Calculated properties

silicon [#227], ordered C-for-Si substitution (1 per 16 Si sites), neutral Si15C cell of symmetry F-43m, in shear on (111) along [11-2], other stresses relaxed
functional: r2SCAN
strain along the plane normal under 1.4% shear: 0.0 %
strain along the plane normal under 3.5% shear: 0.0 %
strain along the plane normal under 7% shear: 0.0 %
strain along the plane normal under 10.5% shear: 0.1 %
strain along the plane normal under 14% shear: 0.1 %
strain along the plane normal under 17.5% shear: 0.1 %

indium phosphide [#216], ordered C-for-In substitution (1 per 8 In sites), neutral In7CP8 cell of symmetry F-43m, in shear on (111) along [11-2], other stresses relaxed
functional: r2SCAN
strain along the plane normal under 1.4% shear: 0.0 %
strain along the plane normal under 3.5% shear: 0.0 %
strain along the plane normal under 7% shear: 0.0 %
strain along the plane normal under 10.5% shear: 0.0 %
strain along the plane normal under 14% shear: -0.1 %
strain along the plane normal under 17.5% shear: -0.3 %

GaAs [F-43m], in biaxial tension in (100), equal strains in the plane, free along its normal
functional: r2SCAN
strain along the plane normal under 0.8% biaxial strain: -0.7 %
strain along the plane normal under 2% biaxial strain: -1.7 %
strain along the plane normal under 4% biaxial strain: -3.5 %
strain along the plane normal under 6% biaxial strain: -5.3 %
strain along the plane normal under 8% biaxial strain: -7.3 %
strain along the plane normal under 10% biaxial strain: -9.3 %

aluminum nitride [#186], ordered Ga-for-Al substitution (1 per 4 Al sites), wurtzite structure, neutral Al3GaN4 cell of symmetry P3m1, Ga fills whole (0001) planes, in shear on (10-10) along [-12-10], other stresses relaxed
functional: r2SCAN
strain along the plane normal under 1.4% shear: 0.0 %
strain along the plane normal under 3.5% shear: 0.1 %
strain along the plane normal under 7% shear: 0.4 %
strain along the plane normal under 10.5% shear: 0.9 %
strain along the plane normal under 14% shear: 1.5 %
strain along the plane normal under 17.5% shear: 2.1 %